formula; symmetry; theory; result
CrReOF5·4H2O; P21; r²SCAN+U+rVV10; ΔEf -1.7 eV atom⁻¹
LiCu2AsS4; I-42m, #121; AFQMC on cohesion (against r²SCAN); change in cohesive energy on going from DFT to auxiliary-field QMC 0.01 eV atom⁻¹